DFT results

Compound & Space group & System & Functional & Remark & Result \\
\hline
LiCuBr$_{2}$ & - & 2D sheet, in-plane uniaxial ε = -1%, ⊥ shortest lattice translation & MACE-MPA-0 (machine-learned potential) & - & elastic strain energy 0.243 meV atom⁻¹; in-plane uniaxial stress (+ tensile, − compressive) -0.174 N/m \\
51R-SiC & R3m & -1% (0001) biaxial strain & Tersoff (force field) & - & elastic strain energy 3.921 meV atom⁻¹; mean biaxial stress (tension positive) -6.348 GPa \\
ordered Ge$_{0.3}$Si$_{0.7}$ & R3m & (0001) in-plane biaxial strain of +2%, no out-of-plane cell relaxation & Tersoff (force field) & - & elastic strain energy 11.37 meV atom⁻¹; mean biaxial stress (tension positive) 4.191 GPa \\
Zr2TaNb2N5 & Imm2 & +3% uniaxial strain along [100], other dimensions held & r2SCAN meta-GGA & doubtful & elastic strain energy 14.04 meV atom⁻¹ \\
Ni2Cu5 & C2/m & -1% biaxial strain in the (001) plane & PET-OMat-S (machine-learned potential) & - & elastic strain energy 1.595 meV atom⁻¹; mean biaxial stress (tension positive) -2.294 GPa \\
SrPbTi2O6 & Amm2 & -3% biaxial strain in the (001) plane, other dimensions held & SevenNet-l3i5+D3(BJ) (machine-learned potential) & - & elastic strain energy 29.61 meV atom⁻¹; mean biaxial stress (tension positive) -13.97 GPa \\
TiWRu$_{2}$ & P4/mmm & +3% (001) biaxial strain & PET-OMAD-S (machine-learned potential) & - & elastic strain energy 22.91 meV atom⁻¹; mean biaxial stress (tension positive) 7.832 GPa \\
K4CdP2 & R-3m & +1.6% uniaxial strain along [11-20], other dimensions held & SevenNet-l3i5 (machine-learned potential) & - & elastic strain energy 0.878 meV atom⁻¹; longitudinal stress in uniaxial tension (+) or compression (−) 0.468 GPa \\